Simulation summary

DFT-PBE gives WTa2N3 (#174) (-2.25% uniaxial strain along [0001]) a lattice constant a of 5.231 Å, a lattice constant c of 2.852 Å, a density of 14.44 g/cm³, a mean distance to the nearest neighbour of 2.082 Å, a shortest distance from N to its first shell of neighbours of 2.047 Å and a longest distance from N to its first shell of neighbours of 2.161 Å.
DFT-PBEsol predicts that V2Nb5C3N4 (#44) (-1.2% biaxial strain in the (001) plane) has a lattice constant a of 3.033 Å, a lattice constant b of 4.276 Å, a lattice constant c of 21.69 Å, a density of 7.774 g/cm³, a mean distance to the nearest neighbour of 2.113 Å and a shortest distance from C to its first shell of neighbours of 2.102 Å.